DFT results

formula & space group & case & theory & remark & ω_max(Γ) [1/cm] \\
\hline
ScBiO2I2 & P4mm & - & SevenNet-l3i5+D3(BJ) (machine-learned potential) & without LO-TO splitting & 489 \\
CsRbLi4BiSb & Pmm2 & at 2 GPa & DFT (r2SCAN) & without LO-TO splitting & 416 \\